Calculated properties

- CHF2(a) → CF2(a) + H(a) on the Rh(100) facet: rev-vdW-DF2 stretched C-H bond length in the TS geometry (bond breaking) 1.37 angstrom, abs(ν_imag) at the TS, rigid slab 243 cm⁻¹, total net Bader charge of the adsorbed species in the TS geometry -0.29 e, ZPE correction to E_a,fwd -0.13 eV